First-principles data

| formula | space group | system | method | remark | result |
|---|---|---|---|---|---|
| Se vacancy–N complex near the amorphous Al2O3/monolayer WSe2 interface | - | at a depth of 1.6 Å in single-layer WSe2 from interface 1 | r2SCAN+rVV10 | one site in one model; includes a wider rearrangement of the stack; the same calculation in HSE06 missed its lab check | transition level above valence band of monolayer WSe2 (0/-1) 0.30 eV |
| isolated graphene monolayer | - | one impact of a neutral 25 eV Ar atom, θ = 0°, trajectory passing 0.76 Å from one outermost C and 0.86 Å from a second outermost C, substrate at 0 K | r2SCAN molecular dynamics | not checked against measurements; one trajectory, not a mean | number of the slab's bonds left broken 0.00 |
| sapphire (Al2O3) | - | C-for-O substitution (C_O), net spin moment: 1 μB for charge -1, 0 μB for charge -2, metastable defect configuration for charge -1 | HSE06 | such energies were too low in their lab check | vertical emission energy if radiative (electron capture at charge -1) 2.49 eV; vertical photoionization energy (electron release from charge -2) 5.30 eV; vertical emission energy if radiative (hole capture at charge -2) 2.81 eV; vertical photoionization energy (hole release from charge -1) 5.63 eV |
| diffusion of the pair of substitutional Sn and a vacancy on Si sites in bulk tetragonal MoSi2 | - | - | r2SCAN | this method missed its lab check | migration barrier 0.85 eV |
| pristine Pd(111) | - | surface Pd atom (bonded to 9 Pd, and to 2 C of the adsorbate; 0.2 Å above the adsorbate-free surface's top heavy atom) beside intact adsorbed hexafluoroacetylacetone (enol), areal coverage of 0.95 per square nanometer | PBEsol ΔSCF on r2SCAN+rVV10 geometries | its lab check passed, but had no case like this | core-level Pd 3d5/2 binding energy (from the Fermi level, calibrated to one measured line) 335.81 eV; core-level Pd 3d5/2 binding-energy shift (relative to the substrate's own line) 0.72 eV |
| ordered Si0.5Ge0.5 | F-43m, cubic | lattice Si atom given an initial recoil energy, 144-atom simulation box at 0 K, one trajectory at recoil energy 29.7 eV, 4 bonded Ge neighbours, knock-on along [-1 0.15 0.55] at 46° to the direction towards one of them, Ge atom 4.5 Å forward along the recoil axis and 1.1 Å off it | HSE06 on r2SCAN geometries | not checked against measurements | energy stored in the relaxed damage 2.97 eV |
| reactant complex of the gas-phase reaction Mo(N(CH3)2)4 + C6H5OH → Mo(OC6H5)(N(CH3)2)3 + HN(CH3)2 | - | singlet; second reactant: a molecular model of a phenolic hydroxyl; surface modeled: an oxidised carbon mask, or a resist | PW6B95-D3(BJ)//ωB97X-D3(BJ) | not checked against measurements | enthalpy at 298 K relative to the separated reactants -28.6 kJ/mol |
| one scandium atom replacing a host atom in the outermost atomic plane of the stepped (321) face of molybdenum | - | - | rev-vdW-DF2 | - | height of Sc above the clean surface's top atoms 0.37 Å; displacement of Sc from the lattice site 0.38 Å; distance from Sc to the nearest Mo 2.81 Å; Bader charge of Sc 1.08 e; largest displacement of a host atom 0.10 Å |
| Er:Hf0.5Zr0.5O2 in the antipolar Pbca phase, 6.25 cation% Er, with compensating V_O on 1.56% of O sites | - | ε_xx = ε_yy = +2% referred to the polar phase's (001) plane, this phase's own lowest-energy orientation, one SQS realization, Hf15Zr15Er2O63 | r2SCAN+rVV10 | - | effective coordination number of O 3.4; mean bond length of O 2.154 Å |
| ZnInGaO4 | R3m, rhombohedral | Cr-for-In substitution (Cr_In), ordered supercell, q = 0, 3 unpaired spins, defect density 1e20 cm⁻³ | PBEsol (partly with r2SCAN force constants) + T-matrix and Boltzmann transport | the same calculation in r2SCAN missed its lab check; leaves out scattering by the defect's spin or reorientation; the real, disordered material conducts heat much less well | lattice thermal conductivity at 300 K (along c) 16.0 W/(m K) |
| rutile GeO2 | P42/mnm, tetragonal | N-for-O substitution (N_O), net spin moment: 0 μB for charge +5, 1 μB for charge +4, metastable defect configuration for charge +5 | HISS | it has rearranged away from the named sites; the same atoms are lower as another defect; an unsure charge correction; such barriers missed their lab check, and real ones can be far lower | Marcus capture barrier (electron capture at charge +5) 1.01 eV; classical capture barrier from the configuration-coordinate curves (hole capture at charge +4) 0.22 eV; Marcus capture barrier (hole capture at charge +4) 0.21 eV |
| alpha-quartz SiO2 | P3221 | As on Si's site next to Ga on Si's site, charge -1, spin 1/2, about C1 symmetry, nucleus: O with 1 Si at 1.62 Å and 1 As at 1.88 Å, 1.88 Å from the atom with the most spin | DD-PBE0 on HSE06 geometries | this charge is never the stable one | isotropic ¹⁷O hyperfine coupling a -107 MHz; axial ¹⁷O hyperfine coupling b (A∥ = a + 2b) -45.2 MHz; net spin on the atom (in its Voronoi cell) 0.255 electrons |
| wurtzite GaN | - | N vacancy next to a Be-for-Ga substitution (V_N–Be_Ga), lowest-energy structure taken separately for each charge | DD-r2SCAN | not checked against measurements | lowest principal value of the elastic dipole (positive if it expands the crystal) (charge 0) -14.7 eV; middle principal value of the elastic dipole (positive if it expands the crystal) (charge 0) -14.7 eV; highest principal value of the elastic dipole (positive if it expands the crystal) (charge 0) -2.2 eV |
| Zn/wurtzite ZnO(10-10) (single adatom, bare surface) | - | - | HSE06+D3(BJ)//r2SCAN+rVV10 | the same calculation in r2SCAN+rVV10 missed its lab check on metal adatoms | adsorption energy from the free atom (negative if bound) -0.927 eV |
| polar orthorhombic HfO2 | Pca21, orthorhombic | native O interstitial next to a native O interstitial (O_i–O_i), charge -1, spin 1/2, about C1 symmetry, nucleus: Hf with 9 O at 2.03 to 2.85 Å, 2.08 Å from the atom with the most spin | HSE06 | this charge is never the stable one; the electron may be partly the host's own; the isotropic part lacks core polarization | principal ¹⁷⁷Hf hyperfine value (smallest in size) -23.7 MHz; principal ¹⁷⁷Hf hyperfine value (middle in size) -26.0 MHz; principal ¹⁷⁷Hf hyperfine value (largest in size) -26.7 MHz |
| extra N atom at an interstitial site near the SiO2/Si3N4 interface | - | d = 3.1 Å into a-Si3N4 (interface 1), coordination 1 N + 2 Si for charge +1 and 3 Si for charge -3 | r2SCAN | one site in one model; shallow levels aren't counted | stable charge with the Fermi level at the VBM of amorphous Si3N4 1 e; stable charge with the Fermi level at the CBM of amorphous Si3N4 -3 e |
| ordered AlSb0.5As0.5 | P-4m2, tetragonal | Sn-for-Sb substitution (Sn_Sb), alloy with ordered site occupancies | HSE06 | a charge may not be stable; not checked against measurements | highest stable charge 1 e |
| WCl6 adsorbed on Si-terminated tetragonal WSi2(112) precovered with 3.2 N(CH3)2 per nm² | - | in-plane cell area 1.24 nm² | rev-vdW-DF2 | it may split as it lands | net Bader charge on the adsorbate -1.34 e; work function change on adsorption 1.26 eV; highest harmonic wavenumber of the adsorbate 366 cm-1 |
| zinc and molybdenum co-doped ZrO2, monoclinic P21/c polymorph, 6.25% and 6.25% of cation sites respectively | - | cell and ions relaxed to zero stress, single Zr28Zn2Mo2O64 SQS cell | r2SCAN | not checked against measurements | shortest edge of the pseudocubic cell 5.134 Å; middle edge of the pseudocubic cell 5.200 Å; longest edge of the pseudocubic cell 5.321 Å |
| rutile GeO2 (P42/mnm) with W on 6.25% of the Ge sites (2.2×10²¹ cm⁻³) | - | periodic array of neutral dopants, at the undoped r2SCAN lattice, site symmetry mmm, no spin-orbit coupling | TASK on r2SCAN geometries | not checked against measurements; another form is close in energy, and other methods may prefer it; one dopant per cell can't show mixed charge states | number of free carriers per dopant in the host's bands 0.00 |
| reaction Ru(dmbd)(CO)3* → Ru(CO)3* + dmbd* on Al-terminated RuAl(100) precovered with 16.1 H per nm² | - | 1.61 nm² cell, dmbd: 2,3-dimethylbutadiene | rev-vdW-DF2 | this method missed its lab check on clean surfaces' barriers; DFT didn't follow the whole path; the clean surface's value is doubtful; it binds differently on the clean surface | energy of the transition state less that on the clean surface, both relative to the gas -1.20 eV |
| initially bare NbN(100) with 10.3 N per nm² removed and 3 F put in place of each | - | surface area of 0.78 nm² per cell | RPBE//r2SCAN+rVV10 | a rebuilt layer, which a real surface needn't reach; the slab may be too thin | work function 5.91 eV; change in work function from the unmodified surface 2.91 eV |
| single Zr adatom on the Rh(100) surface | - | - | transition-state theory on r2SCAN+rVV10 | this method missed its lab check on barriers; the program warned about an electronic state | rate per path of hopping in the easiest direction (25 °C) 0.16 s⁻¹; rate per path of hopping in the easiest direction (100 °C) 68 s⁻¹; rate per path of hopping in the easiest direction (250 °C) 68000 s⁻¹; rate per path of hopping in the easiest direction (400 °C) 3.1e+06 s⁻¹ |
| non-crystalline In–Ga–Zn oxide with [In]:[Ga]:[Zn] = 3:1:1 | - | O atom (neighbours Zn at 1.88 Å (which has 4 O), Zn at 1.97 Å (4 O), In at 2.09 Å (5 O)), non-defective cell, melt-quench realization 6, spectrum broadened by 1 eV, photon energies calibrated using the experimental ZnO peak | r2SCAN with half a core hole | not checked against measurements; a learned potential made the glass | peak cross-section of the O K-edge absorption (1st of 4 peaks) 0.76 Mb; peak cross-section of the O K-edge absorption (2nd of 4 peaks) 0.92 Mb; peak cross-section of the O K-edge absorption (3rd of 4 peaks) 0.93 Mb; peak cross-section of the O K-edge absorption (4th of 4 peaks) 0.78 Mb |